DFT (PBEsol) gives La₂InGa (Fm3̄m) a stiffness matrix element C44 of 39.50 GPa, a VRH Poisson's ratio of 0.309, a longitudinal wave speed cL in a polycrystal of 3.576 km s⁻¹, a polycrystalline shear wave velocity of 1.882 km s⁻¹ and a θD from the mean sound velocity of 207.1 K. DFT-LDA gives a two-dimensional structure of GeSbTe₃ (R3m) (1-layer) (remark: doubtful) a vacuum work function of 4.94 eV. r2SCAN+SOC gives Zn substituting for Al (8-fold site) in NbRh2Al3 (P4/mmm) (1 in 12) a density of electronic states g(E) within roughly 0.4 eV on either side of the Fermi level of 0.320 states/eV per atom. OFR2 gives the point defect In_Au[0] (11-fold site) in CoPdAu₂In (P3m1) (30-atom simulation cell, with respect to the elemental phases) (remark: doubtful: it includes the strain energy of another functional's geometry) a ΔEf of -0.09 eV. r2SCAN meta-GGA predicts that the point defect As_Sb in TiCu₂Sb (P4/mmm) (site fraction 1/8) has an a-axis lattice constant of 3.877 angstrom, a lattice constant c of 4.023 angstrom, a mean dopant–neighbour distance over the 12 closest atoms of 2.739 angstrom and a per-atom volume change ΔV/V0 of -1.253 %. DFT (PBEsol) predicts that the YRuSb₂(101) surface (P4/nmm) (thickness t = 11.8 Å) has a density of electronic states g(E) within roughly 0.2 eV on either side of the Fermi level of 0.542 states/eV per atom. r2SCAN+rVV10 predicts that a two-dimensional structure of HfZrS₂Te₂ (P2/m) (3 ML) has a cleavage energy Ecl of 0.32 J/m^2. r2SCAN+rVV10 predicts that a sheet of HfTa2SnSe8 (P2/m) (2 layers) has a vacuum work function of 5.31 eV. PBE0 gives Ca₅MgTeS₅ (Cm) a calculated E_gap of 3.75 eV. r2SCAN meta-GGA predicts that the YSc₈(110) surface (I4/mmm) (thickness t = 6.9 Å) has a vacuum work function of 2.87 eV. HSE06 hybrid DFT predicts that the CdHg₄SeTe₄(010) surface (Imm2) (thickness t = 9.1 Å) has an EA of 4.15 eV. r2SCAN+rVV10 predicts that the point defect Ga_Zn in CsZn₄P₂As (P4/mmm) (site fraction 1/16) has a calculated energy of the lowest unoccupied state relative to the highest occupied state of 0.000 eV. DFT (PBEsol) predicts that BaSrGeAs₂ (P2₁) has an E_f of -0.89 eV per atom. GW (G₀W₀@r2SCAN) gives the point defect Ge_Al in aluminum trifluoride (Pm3̄m) (site fraction 1/16) a calculated largest spacing between adjacent energy levels near the Fermi level of 5.729 eV and a calculated energy of the lowest unoccupied state relative to the highest occupied state of 4.535 eV. In the lab, undoped AlF3 (R-3c) shows a band gap of 11.0 eV (approximate value). HSE06 hybrid DFT predicts that the point defect Al_Nb[0] in NbNiCuAl (F4̄3m) (supercell of 32 atoms) has a density of electronic states g(E) within roughly 0.4 eV on either side of the Fermi level of 0.315 states/eV per atom. r2SCAN+D3(BJ) gives the point defect Se_S (site 5 of 8) in TaNb₂WS₈ (R3m) (site fraction 1/24) a density of electronic states g(E) within roughly 0.4 eV on either side of the Fermi level of 0.507 states/eV per atom. rVV10 gives the point defect Se_Sn[0] (next to 6 Se) in Hf₂Sn₂S₃Se₅ (P3m1) (36-atom simulation cell, with respect to the elemental phases) a ΔEf of 1.32 eV. r2SCAN meta-GGA predicts that the (11-20) surface of HgZnSSe (R3m) (8.1 Å film) has a surface energy σ of 0.19 J/m^2. DFT (PBEsol) predicts that the point defect Na_Ca (9-fold site) in Ca₂MgAsSb (Cmc2₁) (site fraction 1/12) has a substitution energy E_sub of 1.84 eV. PBEsol+DMFT gives Sc₄Mn₄Si₃Ge (Pm) a calculated E_gap of 0.00 eV. SevenNet-l3i5 (machine-learned potential) predicts that HfZr₃Ni₂Ge₂Si₂ (Cm) has a K0 of 152 GPa. r2SCAN meta-GGA gives the point defect Cd_Al in RbAlC₂O₆ (R3̄) (site fraction 1/4) (remark: doubtful) a substitution energy E_sub of 6.88 eV. r2SCAN meta-GGA predicts that Y₄SeS₂ (R3̄m) has an E_f of -1.91 eV per atom. HISS gives the point defect Si_Te[0] in a sheet of disilicon tritelluride (supercell of 30 atoms) a density of electronic states g(E) within roughly 0.4 eV on either side of the Fermi level of 0.233 states/eV per atom.